First-principles data

Crystal; Symmetry; Method; Lowest ω_opt(Γ) (< 0 if imaginary) [cm-1]; ⟨ε_∞⟩; Isotropically averaged refractive index n(λ → ∞)
Rb2BeO2; Ibam; GGA-PBEsol; 45.33; 3.217; 1.794